First-principles data

## parallel-stacked bilayer CdCl2 sliding from AbC AbC to AbC BcA, sites lettered from the bottom, anions in capitals
r²SCAN+rVV10 results
lattice constant (fixed at the monolayer value): 3.812 Å

## bilayer of GaSe-type GaInS2 (S-In-Ga-S from the bottom) on SnSe2 sliding from AbC AccA to AbC BaaB stacking, sites lettered from the bottom, anions in capitals, strained to a common lattice
DFT-LDA results
remark: not checked against measurements
lattice constant a: 3.712 Å
change in the electrostatic potential step (top vacuum minus bottom vacuum): -51.0 mV
2D ferroelectric polarization (half the magnitude of the out-of-plane dipole change per area on switching): 0.226 pC/m
sliding barrier height leaving AbC AccA stacking: 19.60 meV per unit cell
areal sliding barrier from AbC AccA stacking: 1.642 meV Å⁻²
ΔEs per unit cell, starting from AbC BaaB stacking: 10.49 meV per unit cell

## a bilayer of α-In2Se3-type Al2Se3 (fourfold side down) sliding from AbBcA BaAcB to AbBcA CbBaC stacking, sites lettered from the bottom, anions in capitals
DFT-LDA results
remark: not checked against measurements
lattice constant (fixed at the monolayer value): 3.711 Å

## parallel CdCl2-on-HfSe2 heterobilayer sliding from the AbC AbC to the AbC BcA configuration, sites lettered from the bottom, anions in capitals, strained to a common lattice
r²SCAN+rVV10 results
remark: not checked against measurements
lattice constant a: 3.769 Å
biaxial lattice strain on HfSe2: 0.54 %
biaxial lattice strain on CdCl2: -1.15 %
change in the electrostatic potential step (top vacuum minus bottom vacuum): -37.9 mV
2D ferroelectric polarization (half the magnitude of the out-of-plane dipole change per area on switching): 0.168 pC/m
AbC AbC stacking interlayer binding energy: 13.80 meV Å⁻²

## ZrS2-supported ZrSSe layer (Se-Zr-S bottom to top) under the AbC AcB → AbC BaC sliding transition, sites lettered from the bottom, anions in capitals, strained to a common lattice
rev-vdW-DF2 results
remark: not checked against measurements
lattice constant a: 3.685 Å
change in the electrostatic potential step (top vacuum minus bottom vacuum): -134.9 mV
2D ferroelectric polarization (half the magnitude of the out-of-plane dipole change per area on switching): 0.597 pC/m

## bilayer of HfSSe (Se-Hf-S from the bottom) on HfSSe (S-Hf-Se from the bottom) sliding from AbC AbC to AbC BcA stacking, sites lettered from the bottom, anions in capitals
r²SCAN+rVV10 results
remark: not checked against measurements
lattice constant (fixed at the monolayer value): 3.687 Å
absolute electrostatic potential step across an isolated HfSSe layer on this lattice: 0.055 V
AbC AbC stacking interlayer binding energy: 17.62 meV Å⁻²
sliding barrier out of AbC AbC stacking: 25.98 meV per unit cell
areal energy barrier to sliding, leaving the AbC AbC stacking configuration: 2.207 meV Å⁻²
barrier to interlayer sliding from the AbC BcA stacking order: 5.05 meV per unit cell

## a CuInP2S6-type monolayer of AgSbP2Se6, relaxed from a polar start, dipole pointing down
DFT (PBEsol) results
remark: not checked against measurements
lattice constant a: 6.542 Å
thickness t between the top and bottom planes of atoms: 3.49 Å
out-of-plane polarization P_2D (positive upward): 2.21 pC/m
vacuum-to-vacuum electrostatic potential step (top minus bottom): 0.250 V

## a bilayer of WSSe (Se-W-S from the bottom) on WSSe (S-W-Se from the bottom) sliding from AbA BcB to AbA CaC stacking, under a vertical pressure of 1 GPa, sites lettered from the bottom, anions in capitals
optB86b-vdW results
remark: not checked against measurements
lattice constant (fixed at the monolayer value): 3.232 Å
change in the electrostatic potential step (top vacuum minus bottom vacuum): 98.1 mV
2D ferroelectric polarization (half the magnitude of the out-of-plane dipole change per area on switching): 0.434 pC/m
monolayer C11^2D: 138.3 N/m
monolayer C12^2D: 26.7 N/m

## MgCl2 layer stacked antiparallel on GaS and sliding from the AbbA BaC to the AbbA CbA configuration, sites lettered from the bottom, anions in capitals, strained to a common lattice
r²SCAN+rVV10 results
remark: not checked against measurements
lattice constant a: 3.588 Å
biaxial lattice strain on GaS: 0.32 %
biaxial lattice strain on MgCl2: -0.69 %
change in the electrostatic potential step (top vacuum minus bottom vacuum): 17.0 mV
2D ferroelectric polarization (half the magnitude of the out-of-plane dipole change per area on switching): 0.075 pC/m
interlayer binding energy (in AbbA BaC stacking): 12.80 meV/Å²

## 6L WS2 (AbA/CaC/AbA/BcB/AbA/BcB), sites lettered from the bottom, anions in capitals
r²SCAN+rVV10 results
lattice constant (fixed at the monolayer value): 3.173 Å
out-of-plane potential difference (top minus bottom, in vacuum): -55.2 mV
out-of-plane polarization P_2D (positive upward): -0.489 pC/m

## parallel bilayer GaSe sliding from the AbbA BccB to the AbbA CaaC configuration, under a vertical pressure of 8 GPa, sites lettered from the bottom, anions in capitals
DFT-LDA results
remark: not checked against measurements
lattice constant (fixed at the monolayer value): 3.706 Å
change in the electrostatic potential step (top vacuum minus bottom vacuum): 146.5 mV
2D ferroelectric polarization (half the magnitude of the out-of-plane dipole change per area on switching): 0.649 pC/m
activation energy for interlayer sliding: 87.35 meV per unit cell
sliding barrier per area ΔE/A: 7.342 meV Å⁻²
maximum interlayer shear stress: 1716 MPa

## bilayer of H-MoSTe (Te-Mo-S from the bottom) on H-MoSTe (S-Mo-Te from the bottom) sliding from AbA BaB to AbA CbC stacking, sites lettered from the bottom, anions in capitals
r²SCAN+rVV10 results
remark: not checked against measurements
lattice constant (fixed at the monolayer value): 3.350 Å
magnitude of the electrostatic potential step across a lone H-MoSTe layer on this lattice: 1.521 V
interlayer Eb (AbA BaB): 22.79 meV Å⁻²
energy barrier for sliding out of AbA BaB stacking: 41.10 meV per unit cell
interlayer sliding barrier per unit area starting from the AbA BaB configuration: 4.230 meV Å⁻²
activation energy for interlayer sliding from AbA CbC stacking: 0.41 meV per unit cell

## antiparallel bilayer of H-WTe2 on ZrS2 sliding from AbC AcA to AbC BaB stacking, sites lettered from the bottom, anions in capitals, strained to a common lattice
optB86b-vdW results
remark: not checked against measurements
lattice constant a: 3.585 Å

## a parallel bilayer of WSi2N4 sliding from AbBcBbA BcCaCcB to AbBcBbA CaAbAaC stacking, under a vertical pressure of 2 GPa, sites lettered from the bottom, anions in capitals
rev-vdW-DF2 results
remark: not checked against measurements
lattice constant (fixed at the monolayer value): 2.909 Å
change in the electrostatic potential step (top vacuum minus bottom vacuum): -409.4 mV
2D ferroelectric polarization (half the magnitude of the out-of-plane dipole change per area on switching): 1.813 pC/m
maximum interlayer shear stress: 766 MPa
monolayer C11^2D: 558.6 N/m
monolayer C12^2D: 156.1 N/m

## bilayer of GaSe-type GaInSe2 (Se-In-Ga-Se from the bottom) on SnSe2 sliding from AbC AccA to AbC BaaB stacking, sites lettered from the bottom, anions in capitals, strained to a common lattice
DFT-LDA results
remark: not checked against measurements
lattice constant a: 3.797 Å
change in the electrostatic potential step (top vacuum minus bottom vacuum): -89.8 mV
2D ferroelectric polarization (half the magnitude of the out-of-plane dipole change per area on switching): 0.397 pC/m
sliding barrier height leaving AbC AccA stacking: 26.68 meV per unit cell
areal sliding barrier from AbC AccA stacking: 2.137 meV Å⁻²
ΔEs per unit cell, starting from AbC BaaB stacking: 10.40 meV per unit cell

## CuInP2S6-type CuBiP2S6 monolayer, relaxed from a polar start, dipole pointing up
r²SCAN+rVV10 results
lattice constant a: 6.250 Å